ZnInGaO4 in R3m, As on O's site, ordered model, (1 Ga + 3 Zn)-coordinated O site, neutral, 1 unpaired electron, 1e20 defects/cm³ by PBEsol (partly with r2SCAN force constants) + T-matrix and Boltzmann transport (remark: the same calculation in r2SCAN missed its lab check; leaves out scattering by the defect's spin or reorientation; the real, disordered material conducts heat much less well) → average inverse relaxation time for phonon-defect scattering at 0.5 THz (mass term only) 0.0047 ns⁻¹, average inverse relaxation time for phonon-defect scattering at 1 THz (mass term only) 0.082 ns⁻¹, average inverse relaxation time for phonon-defect scattering at 1.5 THz (mass term only) 0.50 ns⁻¹, average inverse relaxation time for phonon-defect scattering at 2 THz (mass term only) 2.3 ns⁻¹, average inverse relaxation time for phonon-defect scattering at 3 THz (mass term only) 17 ns⁻¹, average inverse relaxation time for phonon-defect scattering at 4 THz (mass term only) 21 ns⁻¹
H interstitial in amorphous In-Ga-Sn-O (In:Ga:Sn = 1:1:1), mean across sites by DD-PBE0 (remark: a learned potential made the glass; leaves out levels buried in the valence band, so may be too shallow) → occupied Kohn–Sham level of H with respect to the conduction-band bottom at charge -1 -2.71 eV
reaction Ni(CH2CHCH2)2(g) + 17/2 O2(g) → Ni(s) + 6 CO2(g) + 5 H2O(g) by optB88-vdW//rev-vdW-DF2 (remark: this method missed its lab check, putting depositions too far uphill) → electronic reaction energy ΔE_r -36.58 eV, Δ_rG at 200 °C, p_i = 1 bar for every gas -37.02 eV, Δ_rG at 300 °C, p_i = 1 bar for every gas -37.17 eV, Δ_rG at 400 °C, p_i = 1 bar for every gas -37.33 eV
CF4 adsorbed on bare Al(111), coverage 0.91 per nm², intact by r2SCAN+rVV10 → adsorption-induced deformation energy of the surface 0.00 eV, adsorbate preparation energy 0.00 eV, adsorbate-surface interaction energy E_int at the adsorbed geometry -0.16 eV, nonlocal vdW term of the adsorption energy -0.11 eV, ΔZPE_ads 0.00 eV, harmonic wavenumber of the highest-frequency adsorbate mode 1242 cm^-1
amorphous In-Ga-Zn-O (In:Ga:Zn = 3:1:1), O atom (bonded to 2 In and 1 Ga; 3.66 Å from the defect) at an O vacancy (charge +2; the missing O was bonded to 2 In and 1 Ga; nearest metals Ga at 2.1 Å, In at 2.2 Å, In at 2.3 Å, In at 3.1 Å and Zn at 3.4 Å) by r2SCAN meta-GGA (remark: not checked against measurements; a learned potential made the glass; without the cell's charged background, about 0.2 eV higher per unit of positive charge; with the core hole its sign may differ) → initial-state O 1s binding energy relative to the average for oxygen in the defect-free film -0.23 eV, initial-state chemical shift of the O 1s XPS binding energy from the same atom's defect-free value -0.29 eV
wet-etch step in which aqueous F⁻ breaks the Sn-O bond of the SnO₂ cluster model Sn(OH)₃-OSn(OH)₃, 3 additional explicit water molecules, 1 M etchant, pathway in which the metal first binds the incoming group by ωB97M-V/C-PCM//B3LYP-D4 (remark: this method missed its lab check; includes the metal's uptake of water; the metal may hold too few waters; forms with a further bridge, which can be much lower, were left out) → relative Gibbs energy of TS1 (Sn-F bond forming and H transfer, 25 °C, separated reactants taken as zero) -82.7 kJ mol⁻¹, ΔG of the intermediate vs. separated reactants (bond intact, new ligand other than H2O on the metal, 25 °C) -142.2 kJ mol⁻¹, Gibbs energy of the Sn–O cleavage transition state (TS2) at 25 °C measured from the reactants at infinite separation -99.5 kJ mol⁻¹
bilayer of H-WSeTe (Te-W-Se from the bottom) on H-WSeTe (Se-W-Te from the bottom) with its upper layer shifted 5/6 of the cell's long diagonal from AbA AcA stacking, sites lettered from the bottom, anions in capitals, AbA BaB is at 1/3 by r2SCAN+rVV10 (remark: not checked against measurements) → total energy relative to the AbA BaB configuration 63.20 meV per unit cell, vertical separation between the closest atomic planes of neighboring layers 4.044 angstrom
reaction Ru(EtCp)2* → Ru(cyclo[C(CHCH3)CHCHCHCH])(EtCp)* + H* on Ru(0001) precovered with 7.5 CO per nm², lateral cell area: 1.59 nm² by rev-vdW-DF2 (remark: this method missed its lab check on clean surfaces' barriers) → barrier height from the adsorbed reactant to the transition state 0.47 eV, E_TS(covered) − E_TS(clean), both relative to the gas phase -0.39 eV
rutile GeO₂ in No. 136, Cd_Ge, most stable geometry for each charge state by r2SCAN meta-GGA (remark: not checked against measurements) → (-1/-2) thermodynamic transition level above the valence band edge 0.92 eV, d(E_T − E_V)/dp, -1/-2 level 15 meV/GPa, pressure derivative of the (-1/-2) level depth below the conduction-band minimum 36 meV/GPa
a Si dangling bond (backed by three C) near the interface of nitrided SiO2 on the polar faces of 4H-SiC, 0.7 Å into the 4H-SiC from interface 1, the Si face, (0001), of 4H-SiC against nitrided SiO2, total charge 0, reaction: Si• + H2S → Si-SH + H by HSE06 hybrid DFT (remark: one path at one site in one model; the bonds that change differ from those named; not checked against measurements) → activation energy of the forward reaction 0.24 eV
a Si dangling bond (backed by three N) with P in place of the Si near the interface of Si3N4 on the polar faces of Al0.25Ga0.75N, 5.1 Å into the amorphous Si3N4 from interface 2, the N face, (000-1), of Al0.25Ga0.75N against Si3N4 by HSE06 hybrid DFT (remark: one site in one model; the defect moves or rebonds away from this site; this method missed its lab check) → energy of the +2/0 transition level relative to the valence-band edge of Al₀.₂₅Ga₀.₇₅N 1.30 eV
amorphous In-Ga oxide (In:Ga = 3:1), O atom (bonded to 3 In and 1 Ga at 1.92 to 2.23 Å), defect-free, quenched sample 6 by r2SCAN with semicore states (remark: such values missed their lab check; a learned potential made the glass; the sign means little, as η is near 1) → electric quadrupole coupling constant C_Q of the O-17 nucleus 1.60 MHz
bare a-Al₂O₃, Si atom (bonded to 3 C and Cl) of intact adsorbed SiMe3Cl, at a coverage of 0.90/nm² by HSE06 ΔSCF on r2SCAN+rVV10 geometries (remark: not checked against measurements; one small patch, and a learned potential made the glass; at best metastable, as a reacted form is lower) → Si 2p3/2 binding energy shift relative to Si bonded to 3 C and one Cl in gas-phase SiMe3Cl 0.59 eV
SiH₂I₂* → SiHI₂* + H* on F-precovered, Si-terminated tetragonal WSi₂(112) (14.5 F/nm²), lateral cell area: 1.24 nm² by r2SCAN+rVV10//rev-vdW-DF2 (remark: the same calculation in rev-vdW-DF2 missed its lab check on clean surfaces' barriers; the surface itself rearranges; the layer rearranges into a lower form than its reference; the layer has a lower arrangement that the search missed; counts from the reactant's rearranged layer; may include a further rebuilding of the surface; only an estimate, as no saddle converged) → barrier height from the adsorbed reactant to the transition state 1.70 eV
Ni(iPr-amd)2 adsorbed on Ni/Si-terminated NiSi(111) precovered with 3.9 I per nm², 1.54 nm² cell, iPr-amd: N,N'-diisopropylacetamidinate by RPBE//rev-vdW-DF2 (remark: the same calculation in rev-vdW-DF2 missed its lab check on clean surfaces; the clean surface was searched harder than the layer; it binds differently on the clean surface) → E_ads − E_ads(clean surface), positive if weaker 0.63 eV
amorphous In-Ga-Zn oxide (In:Ga:Zn = 1:3:2), Ga atom (bonded to 4 O; 3.70 Å from the defect) at an O vacancy (charge 0; the missing O was bonded to 1 In and 2 Zn; nearest metals Zn at 1.8 Å, In at 1.8 Å, Zn at 1.8 Å, In at 3.4 Å and In at 3.4 Å) by r2SCAN meta-GGA (remark: not checked against measurements; a learned potential made the glass; with the core hole its sign may differ) → initial-state Ga 1s binding energy relative to the average for gallium in the defect-free film 0.13 eV, initial-state chemical shift of the Ga 1s XPS binding energy from the same atom's defect-free value -0.01 eV
F on O's site in amorphous In-Ga oxide (In:Ga = 2:1), at an O site originally bonded to In at 2.12 Å, In at 2.15 Å, In at 2.24 Å, In at 2.26 Å, Fermi level at the conduction band minimum, against ½F2 and ½O2 by DD-PBE0 (remark: a learned potential made the glass; not checked against measurements; one site in one model; it settled at another place or with other bonds; includes a lasting rearrangement of the glass) → E^f (q = +1) -1.32 eV
solid Fe(C17H29)(C17H23) (C17H29 has SMILES CC(C)(C)c1cc(C(C)(C)C)[c-](C(C)(C)C)c1, C17H23 has SMILES CC(C)(C)c1c[c-](C(C)(C)C)c2ccccc12), molecular crystal, space group P21/c, Z = 4 in the primitive cell by rev-vdW-DF2 → mean Fe-C bond length 2.088 angstrom, shortest nonbonded H...H distance between molecules 2.04 angstrom, shortest intermolecular C···H distance 2.76 angstrom, shortest nonbonded C...C distance between molecules 3.54 angstrom
reaction Ti(N(CH3)2)2Cl2* + H* → Ti(N(CH3)2)2Cl* + HCl* on Al-terminated γ-TiAl(110) precovered with 6.6 H per nm², lateral cell area: 1.37 nm² by RPBE//rev-vdW-DF2 (remark: the layer has a lower arrangement that the search missed; the layer rearranges into a lower form than its reference; only an estimate, as no saddle converged) → E_TS(covered) − E_TS(clean), both relative to the gas phase -0.33 eV
reaction Co(iPr-dad)* → Co(CH3CH(CH3)NCHCNCH(CH3)CH3)* + H* on Co/Si-terminated CoSi2(110), iPr-dad: 1,4-diisopropyl-1,4-diazabutadiene by harmonic transition-state theory on r2SCAN+rVV10//rev-vdW-DF2 (remark: the same calculation in rev-vdW-DF2 missed its lab check on barriers; the barrier may be too low, as DFT didn't follow the whole path; the barrier may be far too high, as the path may not begin at the reactant's lowest pose) → 200 °C forward rate constant, log10(k/s⁻¹) 5.8, 300 °C forward rate constant, log10(k/s⁻¹) 7.3, 400 °C forward rate constant, log10(k/s⁻¹) 8.3, log10 k_b (s⁻¹ per site, unit coverages) at 300 °C 7.4
amorphous ternary oxide containing gallium and zinc in a mole ratio of 1 to 1, O atom (bonded to 2 Ga and 2 Zn; 3.47 Å from the defect) at interstitial H (charge -1; as H on metal; nearest metals Zn at 1.7 Å, Zn at 1.7 Å, Ga at 3.1 Å, Ga at 3.2 Å and Ga at 3.4 Å) by r2SCAN meta-GGA (remark: not checked against measurements; a learned potential made the glass; usually not the lowest form at this charge; without the cell's charged background, about 0.2 eV higher per unit of positive charge; with the core hole its sign may differ) → initial-state O 1s binding energy relative to the average for oxygen in the defect-free film -0.37 eV, initial-state chemical shift of the O 1s XPS binding energy from the same atom's defect-free value -0.20 eV
amorphous In-Ga-Zn-O (In:Ga:Zn = 3:2:1), O atom (bonded to 2 In and 2 Ga; 2.62 Å from the defect) at an O vacancy holding one H (charge -1; as H on metal; the missing O was bonded to 2 In, 1 Ga and 1 Zn; nearest metals Ga at 1.9 Å, Zn at 2.1 Å, In at 2.2 Å, In at 2.4 Å and In at 3.6 Å) by HSE06 on r2SCAN geometries (remark: such values missed their lab check; a learned potential made the glass; it may ionize in a larger cell; metals trap two of the electrons, and in HSE06 such forms are almost never as stable as charge +1) → electric quadrupole coupling constant C_Q of the O-17 nucleus -2.07 MHz
Zn₂SnO₄ (P₄₁₂₂) with Ga replacing 12.5% of the Zn atoms, i.e. 3.1×10²¹ Ga atoms per cm³, ordered array of neutral impurities, 6 nearest-neighbor O, pure host's r2SCAN lattice, local symmetry 2, spin-orbit coupling neglected by r2SCAN meta-GGA (remark: not checked against measurements; another form is close in energy, and other methods may prefer it; the valence band edge is ill-defined) → doping-induced shift of the lowest VBM-derived level -1.136 eV, spectral weight (SW) of the lowest of the levels split from the top of the valence band 16 %, doping-induced shift of the second-lowest VBM-derived level -0.094 eV, SW of the 2nd-lowest VBM sublevel 49 %, shift upon doping of the third-lowest split VB-edge level 0.050 eV, spectral weight of the third-lowest component of the split valence band edge 26 %
GeSe in the amorphous state, reaction Ge-Ge + CH3OH → Ge-OCH3 + H-Ge of one molecule with one Ge-Ge bond, typical 2.72 Å Ge–Ge bond, attacked Ge bonded to 2 Se and 1 Ge, leaving Ge to 2 Se and 2 Ge at angles 114°, 115°, 127° to the bond, in the product by r2SCAN+rVV10 (remark: a learned potential made the glass) → distance d between the Ge at the site of attack and the leaving Ge 3.46 angstrom, internuclear distance r between the attacked germanium and the oxygen of the attacking molecule 1.83 angstrom, separation of the migrating hydrogen from the molecule-derived oxygen 2.54 angstrom, d(Ge_leaving–H_transferred) 1.55 angstrom